Computed values

Task: estimate the PBEsol on HSE06 geometries result for a Cu atom occupying a Ti lattice site in rutile (TiO₂) (charge -1, spin 1, about D2h symmetry).
Answer: total spin-up minus spin-down population of the Cu atoms 0.90 electrons, total spin-up minus spin-down population of the O atoms 1.02 electrons and total spin-up minus spin-down population of the Ti atoms 0.08 electrons

Task: estimate the r2SCAN on HSE06 geometries result for the Cu–N complex (Cuᵢ–N_{O}) in alpha-quartz SiO₂ (P3₂21) (charge -1, spin 1/2, about C1 symmetry) (remark: this charge is never the stable one).
Answer: total spin-up minus spin-down population of the Cu atoms 0.31 electrons, total spin-up minus spin-down population of the N atoms 0.04 electrons, total spin-up minus spin-down population of the O atoms 0.41 electrons and total spin-up minus spin-down population of the Si atoms 0.24 electrons

Q: What does DD-PBE0 on HSE06 geometries give for a Cu atom occupying an In lattice site in bixbyite In₂O₃ (charge -1, spin 1/2, on the In site with 6 O at a mean 2.19 Å, about C2 symmetry)?
A: The total spin-up minus spin-down population of the Cu atoms is 0.75 electrons, the total spin-up minus spin-down population of the In atoms is 0.00 electrons and the total spin-up minus spin-down population of the O atoms is 0.25 electrons.

Q: What does PBEsol on HSE06 geometries give for a Cu atom occupying a Zn lattice site in zincite (ZnO) (charge 0, spin 1/2, about Cs symmetry) (remark: not a gapped ground state in this method; its structure isn't quite that of the measured centre)?
A: The total spin-up minus spin-down population of the Cu atoms is 0.60 electrons, the total spin-up minus spin-down population of the O atoms is 0.36 electrons and the total spin-up minus spin-down population of the Zn atoms is 0.04 electrons.